At the r2SCAN with semicore states level, an O atom (bonded to 1 In and 2 Ga at 1.87 to 2.22 Å) in amorphous In-Ga-Zn-O (In:Ga:Zn = 4:1:1) (pristine structure from quench run 6) (remark: such values missed their lab check; a learned potential made the glass) shows a ¹⁷O quadrupole coupling constant (C_Q) of 5.11 MHz.

According to rev-vdW-DF2, atomic Cl on the Al/Co-terminated CoAl(110) surface (1.5 Cl atoms/nm², most stable site) has a vertical offset of Cl above the highest atoms of the clean substrate of 1.69 Å, a distance between Cl and the closest Co atom of 2.34 Å, a distance between Cl and the closest Al atom of 2.40 Å and a Bader charge of the chlorine atom of -0.65 e.

At the r²SCAN level, an O atom (bonded to 2 Ga and 1 Zn; 3.62 Å from the defect) at interstitial H (charge -1; as H on metal; nearest metals Zn at 1.6 Å, Zn at 1.8 Å, Ga at 3.1 Å, Ga at 3.2 Å and Zn at 3.3 Å) in amorphous Ga-Zn oxide (Ga:Zn = 1:1) (remark: such values missed their lab check; a learned potential made the glass; usually not the lowest form at this charge) shows a ¹⁷O quadrupole coupling constant (C_Q) of 5.14 MHz and an electric-field-gradient (EFG) asymmetry η of 0.33.

At the r2SCAN+rVV10 level, an isolated In adatom on H-covered Ru(0001) (1 ML H, fcc sites) shows a distance to the closest H atom at the energetically most favorable site of 2.36 Å, a vertical distance above the outermost atom of the clean surface, at the minimum-energy site of 1.72 Å, a Bader charge at the preferred adsorption site of 0.55 e and a magnitude of the adatom's Hirshfeld magnetic moment (spin only) at the lowest-energy site of 0.00 Bohr magnetons.

According to rev-vdW-DF2, the reaction BH3* + F* → BH2* + HF* on Mo(321) precovered with 10.8 F per nm² (1.11 nm² cell) (remark: not checked against measurements; the layer rearranges into a higher form than its reference, and a lower one may exist) has a reaction energy at infinite separation of the adsorbed species of 0.70 eV.

According to HSE06, a vacant Si site near the interface of SiO₂ on 4H-SiC(11̄00) (in 4H-SiC at 1.1 Å from interface 2, a (3C, 1O)-coordinated site) (remark: one site in one model; the defect moves or rebonds away from this site; includes a wider rearrangement of the stack; its rebonding leaves an atom further out short of a bond; a broken-symmetry spin state; this method missed its lab check) has an effective correlation energy U_eff at charge state 0 of 0.73 eV and an effective correlation energy U_eff at charge state -1 of -0.27 eV.

According to RPBE//r2SCAN+rVV10, 4H-SiC(0001), with one H on each top Si atom, after replacing 12.2 H per nm² by I (0.98 nm² cell) (remark: a rebuilt layer, which a real surface needn't reach; on the hexagonally stacked one of this polytype's two terraces; r2SCAN+rVV10 missed its lab check on level shifts) has a change in vacuum level on surface modification, aligned to the potential in the slab interior of 0.77 eV.

According to HISS, Zr_Si-S_O in α-quartz silica (P3₂21) (total magnetic moment 0 μB for q = +2 and 1 μB for q = +1, metastable configuration at q = +2) (remark: it has rearranged away from the named sites; a lower electronic state was found; one vibration describes it poorly; from an extrapolated curve; such barriers missed their lab check, and real ones can be far lower) has a classical e⁻ capture barrier (CCD curve crossing, q_initial = +2) of 2.32 eV.